DFT results

| formula | symmetry | functional | enthalpy of mixing ΔH_mix from the P3m1 end members HgZnSe2 and HgZnTe2 [meV/atom] |
|---|---|---|---|
| monoclinic Zn3Hg3Te4Se2 | Cm | GGA-PBEsol | 5.224 |